Simulation summary

crystal & system & method & remark & result \\
\hline
Al-W co-doped m-ZrO$_2$ (P21/c), 12.5 cat% Al and 6.25 cat% W & stress-free, one quasi-random Zr26Al4W2O64 cell & r2SCAN+rVV10 & - & mean Born effective charge of Al 3.41 e; mean Born effective charge of Zr 5.27 e; mean Born effective charge of W 6.46 e; mean Born effective charge of O -2.56 e \\
wurtzite Al$_{0.75}$Sc$_{0.25}$N with Si on 2.08% of the cation sites and C on 2.08% of the anion sites & stress-free, one quasi-random Al35Sc12SiCN47 cell & r2SCAN+rVV10 & - & mean Born effective charge of Al (perpendicular to c) 2.61 e; mean Born effective charge of Al (along c) 2.74 e; mean Born effective charge of Sc (perpendicular to c) 3.01 e; mean Born effective charge of Sc (along c) 3.27 e; mean Born effective charge of Si (perpendicular to c) 2.97 e; mean Born effective charge of Si (along c) 3.21 e \\
w-Al$_{0.83}$Sc$_{0.17}$N:In with In at 8.33% of cation sites & stress-free, one quasi-random Al36Sc8In4N48 cell & r2SCAN+rVV10 & - & mean Born effective charge of Al (perpendicular to c) 2.60 e; mean Born effective charge of Al (along c) 2.72 e; mean Born effective charge of In (perpendicular to c) 2.61 e; mean Born effective charge of In (along c) 2.88 e; mean Born effective charge of Sc (perpendicular to c) 2.98 e; mean Born effective charge of Sc (along c) 3.25 e \\
12.5 cat% Al-doped t-HfO$_2$ (P42/nmc) with charge-compensating vacancies on 3.12% of the oxygen sites and dopants filling, one after another, neighboring cation layers normal to the polar-phase b axis & stress-free, Hf28Al4O62 cell & r2SCAN+rVV10 & the tetragonal cell is distorted, and is tetragonal only on average & mean Born effective charge of Al 3.18 e; mean Born effective charge of Hf 5.15 e; mean Born effective charge of O -2.53 e \\
w-AlN:In with In at 8.33% of cation sites & (0001) film at +3% biaxial strain, one quasi-random Al44In4N48 cell & r2SCAN+rVV10 & - & mean Born effective charge of Al (perpendicular to c) 2.56 e; mean Born effective charge of Al (along c) 2.73 e; mean Born effective charge of In (perpendicular to c) 2.65 e; mean Born effective charge of In (along c) 2.93 e; mean Born effective charge of N (perpendicular to c) -2.57 e; mean Born effective charge of N (along c) -2.75 e \\
polar orthorhombic (Pca21) HfO2 with Al on 6.25% of the cation sites and Ta on 6.25% of the cation sites & (001) film at 0% biaxial strain, one quasi-random Hf28Al2Ta2O64 cell & r2SCAN+rVV10 & - & mean Born effective charge of Al 3.43 e; mean Born effective charge of Hf 5.19 e; mean Born effective charge of Ta 6.13 e; mean Born effective charge of O -2.57 e \\
w-Al$_{0.67}$Sc$_{0.33}$N:Ga with Ga at 8.33% of cation sites & (0001) film at -3% biaxial strain, one quasi-random Al28Sc16Ga4N48 cell & r2SCAN+rVV10 & - & mean Born effective charge of Al (perpendicular to c) 2.62 e; mean Born effective charge of Al (along c) 2.72 e; mean Born effective charge of Sc (perpendicular to c) 3.05 e; mean Born effective charge of Sc (along c) 3.15 e; mean Born effective charge of Ga (perpendicular to c) 2.61 e; mean Born effective charge of Ga (along c) 2.80 e \\
wurtzite AlN with La on 16.7% of the cation sites & (0001) film at +2% biaxial strain, one quasi-random Al40La8N48 cell & r2SCAN+rVV10 & - & mean Born effective charge of Al (perpendicular to c) 2.61 e; mean Born effective charge of Al (along c) 2.73 e; mean Born effective charge of La (perpendicular to c) 3.78 e; mean Born effective charge of La (along c) 3.98 e; mean Born effective charge of N (perpendicular to c) -2.80 e; mean Born effective charge of N (along c) -2.94 e \\
wurtzite AlN with B on 2.08% of the cation sites & stress-free, one quasi-random Al47BN48 cell & r2SCAN+rVV10 & - & mean Born effective charge of Al (perpendicular to c) 2.53 e; mean Born effective charge of Al (along c) 2.69 e; mean Born effective charge of B (perpendicular to c) 2.39 e; mean Born effective charge of B (along c) 2.34 e; mean Born effective charge of N (perpendicular to c) -2.53 e; mean Born effective charge of N (along c) -2.68 e \\
w-AlN:Sc with Sc at 33.3% of cation sites & (0001) film at 0% biaxial strain, one quasi-random Al32Sc16N48 cell & r2SCAN+rVV10 & - & mean Born effective charge of Al (perpendicular to c) 2.63 e; mean Born effective charge of Al (along c) 2.77 e; mean Born effective charge of Sc (perpendicular to c) 3.00 e; mean Born effective charge of Sc (along c) 3.24 e; mean Born effective charge of N (perpendicular to c) -2.76 e; mean Born effective charge of N (along c) -2.92 e \\
w-Al$_{0.83}$Sc$_{0.17}$N:In with In at 2.08% of cation sites & stress-free, one quasi-random Al39Sc8InN48 cell & r2SCAN+rVV10 & - & mean Born effective charge of Al (perpendicular to c) 2.58 e; mean Born effective charge of Al (along c) 2.73 e; mean Born effective charge of In (perpendicular to c) 2.62 e; mean Born effective charge of In (along c) 2.73 e; mean Born effective charge of Sc (perpendicular to c) 2.97 e; mean Born effective charge of Sc (along c) 3.19 e \\
aluminum-doped HfO$_2$, monoclinic P21/c polymorph, 6.25% cation-site substitution, 1.56% of O sites vacant as compensation & clamped to the polar phase's (001) plane at +1% biaxial strain, in its own lowest orientation, one quasi-random Hf30Al2O63 cell & r2SCAN+rVV10 & - & mean Born effective charge of Al 3.32 e; mean Born effective charge of Hf 5.09 e; mean Born effective charge of O -2.53 e \\
polar Pca2₁ phase of ZrO$_2$ with 3.12 cat.% Al and 3.12 cat.% Ta & stress-free, one quasi-random Zr30AlTaO64 cell & r2SCAN+rVV10 & - & mean Born effective charge of Al 3.53 e; mean Born effective charge of Zr 5.36 e; mean Born effective charge of Ta 6.34 e; mean Born effective charge of O -2.67 e \\
wurtzite-structure AlN containing 4.17 at.% magnesium and 4.17 at.% titanium relative to total cations & stress-free, one quasi-random Al44Mg2Ti2N48 cell & r2SCAN+rVV10 & - & mean Born effective charge of Al (perpendicular to c) 2.56 e; mean Born effective charge of Al (along c) 2.71 e; mean Born effective charge of Mg (perpendicular to c) 1.83 e; mean Born effective charge of Mg (along c) 1.96 e; mean Born effective charge of Ti (perpendicular to c) 3.17 e; mean Born effective charge of Ti (along c) 3.70 e \\
hafnium-doped wurtzite AlN (6.25% of the cation sites) with 2.08% compensating cation vacancies & (0001) film at -3% biaxial strain, one quasi-random Al44Hf3N48 cell & r2SCAN+rVV10 & - & mean Born effective charge of Al (perpendicular to c) 2.55 e; mean Born effective charge of Al (along c) 2.68 e; mean Born effective charge of Hf (perpendicular to c) 3.57 e; mean Born effective charge of Hf (along c) 3.94 e; mean Born effective charge of N (perpendicular to c) -2.56 e; mean Born effective charge of N (along c) -2.70 e \\
w-Al$_{0.67}$Sc$_{0.33}$N:La with La at 16.7% of cation sites & (0001) film at 0% biaxial strain, one quasi-random Al24Sc16La8N48 cell & r2SCAN+rVV10 & - & mean Born effective charge of Al (perpendicular to c) 2.68 e; mean Born effective charge of Al (along c) 2.70 e; mean Born effective charge of Sc (perpendicular to c) 3.08 e; mean Born effective charge of Sc (along c) 3.39 e; mean Born effective charge of La (perpendicular to c) 3.91 e; mean Born effective charge of La (along c) 3.89 e \\
wurtzite AlN with Zn on 16.7% of the cation sites and Si on 16.7% of the cation sites & (0001) film at +1% biaxial strain, one quasi-random Al32Zn8Si8N48 cell & r2SCAN+rVV10 & - & mean Born effective charge of Al (perpendicular to c) 2.59 e; mean Born effective charge of Al (along c) 2.74 e; mean Born effective charge of Zn (perpendicular to c) 1.81 e; mean Born effective charge of Zn (along c) 1.93 e; mean Born effective charge of Si (perpendicular to c) 3.13 e; mean Born effective charge of Si (along c) 3.21 e \\
w-Al$_{0.67}$Sc$_{0.33}$N with 4.17% P on the anion sublattice & stress-free, one quasi-random Al32Sc16P2N46 cell & r2SCAN+rVV10 & - & mean Born effective charge of Al (perpendicular to c) 2.66 e; mean Born effective charge of Al (along c) 2.71 e; mean Born effective charge of Sc (perpendicular to c) 3.00 e; mean Born effective charge of Sc (along c) 3.37 e; mean Born effective charge of N (perpendicular to c) -2.81 e; mean Born effective charge of N (along c) -2.93 e \\
wurtzite Al0.67Sc0.33N with Ca on 4.17% of the cation sites and O on 4.17% of the anion sites & stress-free, one quasi-random Al30Sc16Ca2N46O2 cell & r2SCAN+rVV10 & - & mean Born effective charge of Al (perpendicular to c) 2.63 e; mean Born effective charge of Al (along c) 2.73 e; mean Born effective charge of Sc (perpendicular to c) 3.03 e; mean Born effective charge of Sc (along c) 3.31 e; mean Born effective charge of Ca (perpendicular to c) 2.27 e; mean Born effective charge of Ca (along c) 2.32 e \\
tetragonal P42/nmc HfO$_2$ with Al substituting 6.25% of the cation sites and charge-compensating vacancies on 1.56% of the O sites & stress-free, one quasi-random Hf30Al2O63 cell & r2SCAN+rVV10 & the tetragonal cell is distorted, and is tetragonal only on average & mean Born effective charge of Al 3.09 e; mean Born effective charge of Hf 5.17 e; mean Born effective charge of O -2.56 e \\
charge-compensated Al/Ti co-doped polar orthorhombic ZrO$_2$ (Pca2_1) with Al on 12.5% and Ti on 6.25% of cation sites and vacancies on 3.12% of O sites & stress-free, one quasi-random Zr26Al4Ti2O62 cell & r2SCAN+rVV10 & - & mean Born effective charge of Al 3.35 e; mean Born effective charge of Zr 5.28 e; mean Born effective charge of Ti 5.14 e; mean Born effective charge of O -2.60 e \\
aluminum-doped ZrO$_2$, monoclinic P21/c polymorph, 6.25% cation-site substitution, 1.56% of O sites vacant as compensation & clamped to the polar phase's (111) plane at +2% biaxial strain, in its own lowest orientation, one quasi-random Zr30Al2O63 cell & r2SCAN+rVV10 & - & mean Born effective charge of Al 3.41 e; mean Born effective charge of Zr 5.27 e; mean Born effective charge of O -2.62 e \\
tetragonal P42/nmc phase of HfO$_2$ with Al on 6.25% of the cation sublattice, 1.56% of O sites vacant for charge compensation and a further 3.12% vacant without compensation & stress-free, one quasi-random Hf30Al2O61 cell & r2SCAN+rVV10 & the tetragonal cell is distorted, and is tetragonal only on average & mean Born effective charge of Al 3.14 e; mean Born effective charge of Hf 5.06 e; mean Born effective charge of O -2.59 e \\
wurtzite Al0.67Sc0.33N with Y on 8.33% of the cation sites & (0001) film at 0% biaxial strain, one quasi-random Al28Sc16Y4N48 cell & r2SCAN+rVV10 & - & mean Born effective charge of Al (perpendicular to c) 2.67 e; mean Born effective charge of Al (along c) 2.75 e; mean Born effective charge of Sc (perpendicular to c) 3.01 e; mean Born effective charge of Sc (along c) 3.28 e; mean Born effective charge of Y (perpendicular to c) 3.20 e; mean Born effective charge of Y (along c) 3.37 e \\
wurtzite Al0.75Sc0.25N with Y on 4.17% of the cation sites & stress-free, one quasi-random Al34Sc12Y2N48 cell & r2SCAN+rVV10 & - & mean Born effective charge of Al (perpendicular to c) 2.62 e; mean Born effective charge of Al (along c) 2.72 e; mean Born effective charge of Sc (perpendicular to c) 3.00 e; mean Born effective charge of Sc (along c) 3.27 e; mean Born effective charge of Y (perpendicular to c) 3.29 e; mean Born effective charge of Y (along c) 3.37 e \\
monoclinic (P21/c) Hf0.5Zr0.5O2 with Al on 18.8% of the cation sites and compensating vacancies on 4.69% of the O sites & stress-free, one quasi-random Hf13Zr13Al6O61 cell & r2SCAN+rVV10 & - & mean Born effective charge of Al 3.22 e; mean Born effective charge of Hf 5.04 e; mean Born effective charge of Zr 5.11 e; mean Born effective charge of O -2.48 e \\
P21/c monoclinic HfO$_2$ with 3.12% Al and 3.12% Gd cation-site substitution and 1.56% compensating O-site vacancies & stress-free, one quasi-random Hf30AlGdO63 cell & r2SCAN+rVV10 & - & mean Born effective charge of Al 3.32 e; mean Born effective charge of Hf 5.10 e; mean Born effective charge of Gd 3.95 e; mean Born effective charge of O -2.55 e \\
w-Al$_{0.67}$Sc$_{0.33}$N:Y with Y at 16.7% of cation sites & (0001) film at -1% biaxial strain, one quasi-random Al24Sc16Y8N48 cell & r2SCAN+rVV10 & - & mean Born effective charge of Al (perpendicular to c) 2.68 e; mean Born effective charge of Al (along c) 2.70 e; mean Born effective charge of Sc (perpendicular to c) 3.03 e; mean Born effective charge of Sc (along c) 3.28 e; mean Born effective charge of Y (perpendicular to c) 3.23 e; mean Born effective charge of Y (along c) 3.38 e \\
w-AlN with 8.33% P on the anion sublattice & stress-free, Al48P4N44 cell & r2SCAN+rVV10 & - & mean Born effective charge of Al (perpendicular to c) 2.55 e; mean Born effective charge of Al (along c) 2.75 e; mean Born effective charge of N (perpendicular to c) -2.64 e; mean Born effective charge of N (along c) -2.78 e; mean Born effective charge of P (perpendicular to c) -1.67 e; mean Born effective charge of P (along c) -2.40 e \\
wurtzite AlN with Ca on 8.33% of the cation sites and Si on 8.33% of the cation sites & stress-free, one quasi-random Al40Ca4Si4N48 cell & r2SCAN+rVV10 & - & mean Born effective charge of Al (perpendicular to c) 2.55 e; mean Born effective charge of Al (along c) 2.69 e; mean Born effective charge of Ca (perpendicular to c) 2.16 e; mean Born effective charge of Ca (along c) 2.22 e; mean Born effective charge of Si (perpendicular to c) 3.10 e; mean Born effective charge of Si (along c) 3.31 e \\
wurtzite AlN with Mg on 2.08% of the cation sites and O on 2.08% of the anion sites & stress-free, one quasi-random Al47MgN47O cell & r2SCAN+rVV10 & - & mean Born effective charge of Al (perpendicular to c) 2.53 e; mean Born effective charge of Al (along c) 2.68 e; mean Born effective charge of Mg (perpendicular to c) 1.87 e; mean Born effective charge of Mg (along c) 2.05 e; mean Born effective charge of N (perpendicular to c) -2.52 e; mean Born effective charge of N (along c) -2.67 e \\
wurtzite-structure AlN containing 25 at.% beryllium and 25 at.% silicon relative to total cations & stress-free, one quasi-random Al24Be12Si12N48 cell & r2SCAN+rVV10 & - & mean Born effective charge of Al (perpendicular to c) 2.58 e; mean Born effective charge of Al (along c) 2.74 e; mean Born effective charge of Be (perpendicular to c) 1.79 e; mean Born effective charge of Be (along c) 1.85 e; mean Born effective charge of Si (perpendicular to c) 3.08 e; mean Born effective charge of Si (along c) 3.24 e \\